indium gallium sulfide InGaS2 (P63mc, No. 186), sheet, 3 layers by HSE06@PBE => computed band gap 1.95 eV
In2GaP2Sb(100) slab (I-4m2, No. 119), 6.3 Å film by r2SCAN+rVV10 => computed band gap 0.00 eV
Ga4AlAsSb4 (Cm, No. 8) by TM => computed band gap 0.42 eV
Pd6Ge2Sb(10-10) slab (P-62m, No. 189), 18.5 Å film by HSE03 => computed band gap 0.00 eV
CdZn2Se3 (P3m1), (11-20) surface, 8.2 Å film by PBE0@PBE => computed band gap 3.28 eV
intermetallic BaHg2 (Imma, No. 74) by r2SCAN meta-GGA => computed band gap 0.00 eV
HfMn2Al4 (I4/mmm) by HSE06 hybrid DFT => computed band gap 0.00 eV
silver gold aluminum oxide AgAuAl2O4 (C2/m, No. 12) by HSE06 hybrid DFT => computed band gap 2.09 eV